First-principles data

Zr5Zn4Ga intermetallic [P4/mmm, No. 123]; DFT-LDA; density of states N(E) averaged over approximately EF ± 0.2 eV: 0.654 states/eV per atom
SrMg2Zn2 [I4/mmm], (100) surface, 11.0 Å film; optB88-vdW; density of states N(E) averaged over approximately EF ± 0.2 eV: 0.587 states/eV per atom
CaIrSn, (100) film, about 11 Å thick (on the ordered crystal's own axes); rVV10; density of states N(E) averaged over approximately EF ± 0.2 eV: 0.615 states/eV per atom
rubidium nickel oxide Rb4NiO4 [C2/m, No. 12]; vdW-DF; density of states N(E) averaged over approximately EF ± 0.2 eV: 0.908 states/eV per atom; spin polarisation of the electronic states near the Fermi level: -99.02 %; largest atomic spin magnetic moment: 0.856 μ_B
(010) ordered Hf0.5Zr1.5N surface [Amm2, No. 38], 7.6 Å film; HSEsol; density of states N(E) averaged over approximately EF ± 0.2 eV: 0.425 states/eV per atom
Pt2Pd7 intermetallic [P-62m, No. 189]; HSE; density of states N(E) averaged over approximately EF ± 0.2 eV: 1.335 states/eV per atom
VMo2 intermetallic [Cmcm, No. 63], (010) surface, 13.0 Å film; r²SCAN+SOC; density of states N(E) averaged over approximately EF ± 0.2 eV: 0.687 states/eV per atom
InGaTe [P3m1], (11-20) surface, 8.3 Å film; TM; density of states N(E) averaged over approximately EF ± 0.2 eV: 0.248 states/eV per atom